{"compound": "LaCeH6", "space_group": "R-3m, #166", "system": "biaxial ε_∥ = +3%, (11-20) plane", "method": "PBE", "spin polarization P close to the Fermi level [%]": 98.95, "largest single-site spin moment (m_max) [μB]": 0.951, "energy relative to the unstrained structure [meV per atom]": 9.715, "mean biaxial stress (tension positive) [GPa]": 5.044}